First-principles data

When LiTiPd2 in Fm-3m is calculated with r²SCAN with the RPA's correction, the mean energy of a vacancy set including the random-phase approximation correction is 1.33 eV.
We ran r²SCAN with the RPA's correction on Zr2NbSi2 in P4/mbm and found that its mean energy of a vacancy set including the random-phase approximation correction is 3.32 eV.
We ran r²SCAN with the RPA's correction on LiRhZn2 in Fm-3m and found that its mean energy of a vacancy set including the random-phase approximation correction is 1.18 eV.
We ran r²SCAN with the RPA's correction on TiNiSi in P-62m and found that its mean energy of a vacancy set including the random-phase approximation correction is 1.84 eV.
When Co3GeSi5 in P3m1 is calculated with r²SCAN with the RPA's correction, the mean energy of a vacancy set including the random-phase approximation correction is 1.18 eV.
We ran r²SCAN with the RPA's correction on TiPt2 in Immm and found that its mean energy of a vacancy set including the random-phase approximation correction is 2.09 eV.
When V2TcFe in Fm-3m is calculated with r²SCAN with the RPA's correction, the mean energy of a vacancy set including the random-phase approximation correction is 2.54 eV.